* ordered Rb0.5K0.5O in Aem2, SL with (m, n) = (1, 1): r2SCAN meta-GGA average distance d_avg from Rb to the 6 nearest atoms 2.824 Å